Simulation summary

| Crystal | Space group | System | Functional | Result |
|---|---|---|---|---|
| In2GaAlSb4 | No. 42 | +1.5% biaxial strain in the (001) plane | LDA | calculated band gap Eg 0.00 eV |
| TiV2NbO8 | No. 65 | -1% biaxial strain in the (001) plane | PBEsol | electronic DOS in a window of about ±0.4 eV centered on the Fermi energy 0.455 states/eV per atom; spin polarization near EF 86.74 %; maximum spin magnetic moment on a single atom 1.296 μ_B; energy relative to the unstrained structure 2.775 meV/atom; ⟨σ∥⟩ (tension positive) -4.032 GPa |
| Cs2LiVO4 | No. 36 | -2% biaxial strain in the (001) plane | SevenNet-l3i5 (machine-learned potential) | energy relative to the unstrained structure 2.891 meV/atom; ⟨σ∥⟩ (tension positive) -1.209 GPa |
| lead nickel tungstate (Pb2NiWO6) | No. 225 | +2% uniaxial strain along [001] | r2SCAN | maximum spin magnetic moment on a single atom 1.702 μ_B; energy relative to the unstrained structure 2.223 meV/atom; uniaxial tensile stress (negative in compression) 2.885 GPa |
| WMoS2Se2 | P3m1 | +2.4% biaxial strain in the (0001) plane, other dimensions held | SevenNet-l3i5+D3(BJ) (machine-learned potential) | energy relative to the unstrained structure 15.02 meV/atom; ⟨σ∥⟩ (tension positive) 5.106 GPa |
| Sn3GeO8 | Immm | - | PBE0@PBE | calculated band gap Eg 3.06 eV |
| aluminum orthotantalate (AlTaO4) | No. 115 | - | PBEsol | formation enthalpy -2.80 eV per atom |
| VMnAlC | P-6m2 | - | PBEsol | magnetization M 0.32 Bohr magnetons per atom |